DFT results

N dangling bond (two Si back-bonds) carrying added H in the interface region of Si3N4 on polar GaN, N-face (000-1) GaN/a-Si3N4 interface 2, 1.8 Å into the Si3N4 | HISS (remark: one site in one model; a lower structure may be missing; not checked against measurements) | BE w.r.t. free H atom (positive = bound, midgap EF in GaN) 4.61 eV | H binding energy Eb (free-atom reference, positive if bound, EF at the GaN CBM) 2.58 eV